Calculated properties

At the PBE0-D3(BJ)/SMD//B3LYP-D4 level, Si–Ge bond scission in aqueous Si(GeH₃)₂(OH)-GeH₃, a molecular model of SiGe, by H2O with the aid of NH₃ (1 M etchant, 3 more waters treated explicitly, associative channel, distinct from the lowest-lying path found) (remark: this method missed its lab check; ωB97M-V's barriers for Ge and SiGe are far above those from measured etch rates) shows a largest free energy barrier at 25 °C measured from the reactants or any preceding minimum of 54.1 kJ mol⁻¹.